Crystal  Symmetry  Functional  Result
Ga2SnGeS6  Fdd2  r2SCAN + spin-orbit coupling  valence spin splitting 0.00 meV; conduction spin splitting 1 meV
CsBa2SnS4Cl  I4/mcm  r2SCAN + spin-orbit coupling  valence spin splitting 0.00 meV; valence spin splitting coefficient α 0.00 eV Å; conduction spin splitting 0.00 meV; conduction spin splitting coefficient α 0.00 eV Å
C$_{15}$H$_{10}$ClNO$_{2}$  P-1  r2SCAN + spin-orbit coupling  valence spin splitting 0.00 meV; valence spin splitting coefficient α 0.00 eV Å; conduction spin splitting 0.00 meV; conduction spin splitting coefficient α 0.00 eV Å
YNbON2  P1  r2SCAN + spin-orbit coupling  valence spin splitting 0.00 meV; conduction spin splitting 0.00 meV
mercury(II) bromide iodide  Cmc2$_{1}$  r2SCAN + spin-orbit coupling  valence spin splitting 46 meV; conduction spin splitting 16 meV; conduction spin splitting coefficient α 0.33 eV Å
Sr5Sn2As6  Pbam  r2SCAN + spin-orbit coupling  valence spin splitting 0.00 meV; valence spin splitting coefficient α 0.00 eV Å; conduction spin splitting 0.00 meV; conduction spin splitting coefficient α 0.00 eV Å
CsPb(HF$_{2}$)$_{3}$  R-3  r2SCAN + spin-orbit coupling  valence spin splitting 0.00 meV; valence spin splitting coefficient α 0.00 eV Å; conduction spin splitting 0.00 meV; conduction spin splitting coefficient α 0.00 eV Å
strontium metatantalate  P4/mmm  r2SCAN + spin-orbit coupling  valence spin splitting 0.00 meV; valence spin splitting coefficient α 0.00 eV Å; conduction spin splitting 0.00 meV; conduction spin splitting coefficient α 0.00 eV Å